Crystal; System; Functional; Remark; Result
the gas-phase dissociation SnOF⁺ → SnF + O⁺; -; ωB97M-V//ωB97X-D3(BJ); "not checked against measurements; a ground state's spin is unsure"; dissociation energy at 0 K 6.99 eV
bare copper(111); "tricarbonyl(trimethylenemethane)ruthenium adsorbed on a full inhibitor layer of 1,3-dimethylimidazol-2-ylidene (bound by IMe → C5H7N2* + ½ H2; 3.4 per nm²), less one molecule per cell,, 1.48 nm² cell"; transition-state theory on optB88-vdW//r²SCAN+rVV10; "not checked against measurements; with estimated vibrations"; "Arrhenius activation energy of molecular desorption (250 °C) 0.56 eV; log10 of the rate constant of molecular desorption in s⁻¹ (150 °C) 10.8; log10 of the rate constant of molecular desorption in s⁻¹ (250 °C) 12.1; log10 of the rate constant of molecular desorption in s⁻¹ (350 °C) 13.0"
surface-bound Al(CH3CH(CH2)CH3)2I on Al3Ta(110) with aluminum termination; -; detailed balance with unit sticking on r²SCAN+rVV10//rev-vdW-DF2; "the same calculation in rev-vdW-DF2 missed its lab check on binding energies; some starts fell apart, so it may be short-lived"; "log10 of the desorption rate constant in s⁻¹ (200 °C) 0.2; log10 of the desorption rate constant in s⁻¹ (300 °C) 3.4; log10 of the desorption rate constant in s⁻¹ (400 °C) 5.7"
the aqueous cleavage of the Si-N bond of SiH3-NHSiH3 (a cluster model of hydrogen-rich nitride or polysilazane) by HF; 3 further explicit waters, etchant at 1 mol/L, associative path; LC-ωPBE-D3(BJ)/SMD//B3LYP-D4; this method missed its lab check; "Gibbs energy of the reactant complex relative to the separated reactants (25 °C) 29.7 kJ/mol; Gibbs energy of the first transition state relative to the separated reactants (Si-F forms, 25 °C) 56.6 kJ/mol; Gibbs energy of the intermediate relative to the separated reactants (adduct, 25 °C) -16.6 kJ/mol; Gibbs energy of the second transition state relative to the separated reactants (Si-N breaks, 25 °C) -0.2 kJ/mol; Gibbs energy of the product complex relative to the separated reactants (25 °C) -13.4 kJ/mol"
bare ruthenium(0001); "reaction HfCp(NMe2)3 → C11H22HfN3* + H* (by C-H scission; HfCp(NMe2)3 = (cyclopentadienyl)tris(dimethylamido)hafnium) at a full inhibitor layer of pyridine (bound by pyridine → pyridine*; 2.5 per nm²), less one molecule per cell,, 1.57 nm² cell, gas at 10 Pa"; transition-state theory on rev-vdW-DF2//r²SCAN+rVV10; "not checked against measurements; assumes that the H is carried off; with estimated vibrations"; "log10 of the net rate per site in s⁻¹, ignoring competing reactions (150 °C) 4.1; log10 of the net rate per site in s⁻¹, ignoring competing reactions (250 °C) 3.8; log10 of the net rate per site in s⁻¹, ignoring competing reactions (350 °C) 2.5"
dried amorphous SiO2, with strained, exposed Si and 1.4 free OH per nm²; reaction BCl3 → BCl2* + Cl* (opening one of the surface's Si-O bonds), 1.45 nm² cell; ωB97M-V//r²SCAN+rVV10; "not checked against measurements; one patch of a glass that a learned potential made; the slab has a lower form"; reaction energy (from the separated reactants to the adsorbed products) -1.85 eV
gas-phase dissociative ionization e⁻ + Ta(NtBu)(NH2)2 → Ta(NtBu)(NH2)⁺ + NH2 + 2 e⁻; -; PBE0-D3(BJ)//ωB97X-D3(BJ); not checked against measurements; thermochemical threshold energy at 0 K 10.67 eV
amorphous In-Zn-O with In:Zn = 1:3; "O atom (bonded to 2 In and 2 Zn; 3.09 Å from the defect) at an O vacancy holding one H (charge -1; as H on metal; the missing O was bonded to 1 In and 3 Zn; nearest metals In at 1.4 Å, Zn at 1.8 Å, Zn at 2.1 Å, Zn at 2.7 Å and Zn at 3.3 Å)"; DFT (r2SCAN); "not checked against measurements; a learned potential made the glass; it may ionize in a larger cell; metals trap two of the electrons, and in HSE06 such forms are almost never as stable as charge +1; without the cell's charged background, about 0.2 eV higher per unit of positive charge; with the core hole its sign may differ"; "initial-state O 1s binding-energy shift (relative to its element's mean in the defect-free film) 0.33 eV; initial-state O 1s binding-energy shift (relative to the same atom without the defect) 0.01 eV"